Task: estimate the MACE-MPA-0 (machine-learned potential) result for orthorhombic TlScO₂ (space group Ima2).
Answer: Hill shear modulus 13.76 GPa, VRH Young's modulus 37.20 GPa, ν (Hill average) 0.351, polycrystalline P-wave velocity 3.129 km/s, polycrystalline shear wave velocity 1.498 km/s and θD^el 187.8 K

Task: estimate the PBEsol result for monoclinic Sr₂YInTe₄ (space group P2/m).
Answer: Hill shear modulus 21.58 GPa, VRH Young's modulus 53.99 GPa, ν (Hill average) 0.251, polycrystalline P-wave velocity 3.444 km/s, polycrystalline shear wave velocity 1.986 km/s and θD^el 203.2 K

Task: estimate the PET-MAD-S 1.6 (machine-learned potential) result for monoclinic Ag₂CuSiS₂Se₂ (space group C2).
Answer: Hill shear modulus 17.06 GPa, VRH Young's modulus 46.74 GPa, ν (Hill average) 0.370, polycrystalline P-wave velocity 4.028 km/s, polycrystalline shear wave velocity 1.832 km/s and θD^el 220.8 K

Q: What does PET-OMat-S (machine-learned potential) give for rhombohedral Rb₂K₂ZnP₂ (space group R3̄m)?
A: The Hill shear modulus is 7.34 GPa, the VRH Young's modulus is 18.93 GPa, the C11 is 26.16 GPa, the C12 is 9.90 GPa, the C13 is 6.30 GPa and the C33 is 38.79 GPa.

Task: estimate the PET-MAD-S 1.6 (machine-learned potential) result for rhombohedral RbCuF₆ (space group R3̄m).
Answer: Hill shear modulus 6.75 GPa, VRH Young's modulus 18.26 GPa, C11 36.03 GPa, C12 19.32 GPa, C13 8.87 GPa and C33 40.63 GPa

Q: What does PET-OMat-S (machine-learned potential) give for monoclinic Cu₂SiSe₃ (space group Cm) (Cm-type ordering)?
A: The Hill shear modulus is 15.46 GPa, the VRH Young's modulus is 42.55 GPa, the maximum phonon frequency at Γ (simulation cell) is 391.5 cm^-1, the ΔE relative to the Cc configuration is 91.07 meV atom⁻¹, the ν (Hill average) is 0.377 and the polycrystalline P-wave velocity is 3.941 km/s.

Task: estimate the PET-MAD-S 1.6 (machine-learned potential) result for monoclinic InSbSe₂ (space group C2/m).
Answer: Hill shear modulus 11.13 GPa, VRH Young's modulus 29.82 GPa, maximum phonon frequency at Γ (simulation cell) 212.4 cm^-1, ν (Hill average) 0.340, polycrystalline P-wave velocity 2.920 km/s and polycrystalline shear wave velocity 1.438 km/s

Q: What does PET-OMAD-S (machine-learned potential) give for Ca4BiS2Cl (space group I4/mmm)?
A: The Hill shear modulus is 28.21 GPa, the VRH Young's modulus is 70.53 GPa, the C11 is 107.0 GPa, the C12 is 20.13 GPa, the C13 is 18.52 GPa and the C33 is 95.55 GPa.

Task: estimate the PET-MAD-S 1.6 (machine-learned potential) result for cubic Ba₄AsS₃ (space group Pm3̄m).
Answer: Hill shear modulus 24.77 GPa, VRH Young's modulus 61.59 GPa, C11 81.47 GPa, C12 19.24 GPa, C44 21.25 GPa and ν (Hill average) 0.243

Task: estimate the SevenNet-l3i5 (machine-learned potential) result for NbVNi8 (space group Pmmm).
Answer: Hill shear modulus 56.80 GPa, VRH Young's modulus 155.7 GPa, ν (Hill average) 0.370, polycrystalline P-wave velocity 5.633 km/s, polycrystalline shear wave velocity 2.557 km/s and θD^el 377.8 K

Q: What does MACE-MPA-0 (machine-learned potential) give for monoclinic Ti₂NbVO₈ (space group P2/m)?
A: The Hill shear modulus is 62.51 GPa, the VRH Young's modulus is 165.7 GPa, the ν (Hill average) is 0.326, the polycrystalline P-wave velocity is 7.322 km/s, the polycrystalline shear wave velocity is 3.725 km/s and the θD^el is 554.0 K.

Q: What does PET-OMat-S (machine-learned potential) give for hexagonal Ba₅Mg₆ (space group P6̄m2)?
A: The Hill shear modulus is 5.89 GPa, the VRH Young's modulus is 15.67 GPa, the C11 is 22.99 GPa, the C12 is 11.76 GPa, the C13 is 9.17 GPa and the C33 is 32.61 GPa.

Task: estimate the PET-MAD-S 1.6 (machine-learned potential) result for tetragonal In₄Ga₂P₃As₃ (space group P4̄m2).
Answer: Hill shear modulus 32.93 GPa, VRH Young's modulus 84.11 GPa, C11 112.4 GPa, C12 26.61 GPa, C13 48.15 GPa and C33 95.46 GPa

Task: estimate the MACE-MPA-0 (machine-learned potential) result for monoclinic UZr₂O₆ (space group C2/m).
Answer: Hill shear modulus 46.90 GPa, VRH Young's modulus 124.9 GPa, ν (Hill average) 0.331, polycrystalline P-wave velocity 5.354 km/s, polycrystalline shear wave velocity 2.689 km/s and θD^el 366.6 K

Q: What does PET-OMat-S (machine-learned potential) give for tetragonal Cr₈N (space group P4₂/mnm) (at the lattice parameters of V₈N)?
A: The Hill shear modulus is 90.79 GPa, the VRH Young's modulus is 232.4 GPa, the C11 is 311.3 GPa, the C12 is 146.6 GPa, the C13 is 97.28 GPa and the C33 is 287.8 GPa.

Q: What does PET-OMat-S+D3(BJ) (machine-learned potential) give for tetragonal TiGeO₄ (space group I4₁/amd) (at the lattice parameters of ZrGeO₄)?
A: The Hill shear modulus is 31.82 GPa, the VRH Young's modulus is 86.95 GPa, the C11 is 161.2 GPa, the C12 is 28.17 GPa, the C13 is 104.7 GPa and the C33 is 304.3 GPa.

Q: What does SevenNet-0 (machine-learned potential) give for tetragonal OsAl₂B₂ (space group P4/mbm) (at the lattice parameters of FeAl₂B₂)?
A: The Hill shear modulus is 102.8 GPa, the VRH Young's modulus is 277.4 GPa, the C11 is 549.1 GPa, the C12 is 288.1 GPa, the C13 is 230.2 GPa and the C33 is 316.7 GPa.

Task: estimate the CHGNet 0.3.0 (machine-learned potential) result for trigonal MgMoF₆ (space group P3̄1c).
Answer: Hill shear modulus 20.53 GPa, VRH Young's modulus 48.35 GPa, C11 37.31 GPa, C12 11.53 GPa, C13 18.73 GPa and C33 63.00 GPa

Q: What does MACE-MPA-0 (machine-learned potential) give for HfAgZn2 (space group Fm-3m) (on the lattice of LaAgZn2)?
A: The Hill shear modulus is 4.61 GPa, the VRH Young's modulus is 12.66 GPa, the C11 is 20.38 GPa, the C12 is 14.53 GPa, the C44 is 6.27 GPa and the ν (Hill average) is 0.372.

Q: What does MACE-MPA-0 (machine-learned potential) give for tetragonal Hf₅In₁₁ (space group P4mm)?
A: The Hill shear modulus is 32.59 GPa, the VRH Young's modulus is 86.54 GPa, the C11 is 111.0 GPa, the C12 is 74.09 GPa, the C13 is 65.03 GPa and the C33 is 123.1 GPa.

Task: estimate the PET-OMAD-S (machine-learned potential) result for triclinic ScZr₂NbC₄ (space group P1̄).
Answer: Hill shear modulus 151.2 GPa, VRH Young's modulus 367.6 GPa, maximum phonon frequency at Γ (simulation cell) 699.0 cm^-1, ΔE relative to the P2/m configuration -3.652 meV atom⁻¹, ν (Hill average) 0.216 and polycrystalline P-wave velocity 8.128 km/s

Q: What does PET-OMat-S (machine-learned potential) give for Sb6WO12 (space group R-3)?
A: The Hill shear modulus is 10.36 GPa, the VRH Young's modulus is 24.64 GPa, the C11 is 19.34 GPa, the C12 is 5.22 GPa, the C13 is 3.88 GPa and the C33 is 71.03 GPa.

Task: estimate the PBEsol result for tetragonal Co₂NiGa (space group P4/mmm) (remark: doubtful: the cell is unstable against strain in DFT).
Answer: Hill shear modulus 66.51 GPa, VRH Young's modulus 180.2 GPa, C11 253.3 GPa, C12 211.5 GPa, C13 168.8 GPa and C33 260.3 GPa

Q: What does PBEsol give for tetragonal LaSb₂O₄Cl (space group P4/mmm)?
A: The Hill shear modulus is 33.56 GPa, the VRH Young's modulus is 88.18 GPa, the C11 is 175.2 GPa, the C12 is 82.41 GPa and the C13 is 35.05 GPa.